Q: What does vdW-DF2 give for Co2Ni3Cu2Al7 (space group Amm2) (remark: doubtful: it includes the strain energy of another functional's geometry)?
A: The formation energy is -0.47 eV atom⁻¹.